Computed values

crystal; space group; theory; remark; formation enthalpy [eV atom⁻¹]
monoclinic ordered SnS1.75Se0.25; Pm; optB88-vdW; doubtful: it includes the strain energy of another functional's geometry; -0.53